Simulation summary

BaNCOI(001) [Pnma], film 11.8 angstroms in thickness by PBEsol → surface energy σ 0.31 J/m2
CoPd₂Ni₄(11-20) [R3m], film 5.1 angstroms in thickness by r2SCAN → surface energy σ 1.98 J/m2
Sc₃Cu(010) [Immm], film 7.1 angstroms in thickness by r2SCAN → surface energy σ 1.20 J/m2
VCo3Ga2 [P4/mmm], (101) surface, 10.4 Å film by HSE06 (remark: doubtful: it includes the strain energy of another functional's geometry) → surface energy σ 2.25 J/m2
ZnO(11-20) [R3m], film 9.7 angstroms in thickness by LDA (remark: doubtful: it includes the strain energy of another functional's geometry) → surface energy σ 1.45 J/m2
BaIrGeO6 [P312], (11-20) surface, 10.2 Å film by HSE06 (remark: not the ground state; doubtful: it includes the strain energy of another functional's geometry) → surface energy σ 0.60 J/m2
LaSbO₄(001) [C2/c], film 6.1 angstroms in thickness by r2SCAN → surface energy σ 1.14 J/m2
NbMoSi(10-10) [P-62m], film 6.0 angstroms in thickness by PBEsol → surface energy σ 2.97 J/m2
Pt₃Al₂(0001) [P6₃/mmc], film 13.0 angstroms in thickness by PBEsol → surface energy σ 1.30 J/m2
Ta2WN3 [P-6m2], (11-20) surface, 7.3 Å film by PET-OMat-S (machine-learned potential) → surface energy σ 2.23 J/m2
AuInSn [F-43m], (110) surface, 9.3 Å film by r2SCAN+SOC (remark: doubtful: it includes the strain energy of another functional's geometry) → surface energy σ 0.55 J/m2
CsIF₆(11-20) [R-3], film 4.1 angstroms in thickness by HISS (remark: doubtful: it includes the strain energy of another functional's geometry) → surface energy σ 0.07 J/m2
MgCdS₂(010) [Pmmn], film 7.9 angstroms in thickness by MS2 (remark: doubtful: it includes the strain energy of another functional's geometry) → surface energy σ 0.44 J/m2
FeCo₂Pt(110) [P4mm], film 5.6 angstroms in thickness by HSEsol (remark: doubtful: it includes the strain energy of another functional's geometry) → surface energy σ 2.21 J/m2
MnCo₅Ga₂(100) [I4/mmm], film 6.0 angstroms in thickness by HISS (remark: doubtful: it includes the strain energy of another functional's geometry) → surface energy σ 1.19 J/m2
Fe4Pd4Ni [I4/mmm], (001) surface, 7.2 Å film by SOGGA (remark: doubtful: it includes the strain energy of another functional's geometry) → surface energy σ 2.28 J/m2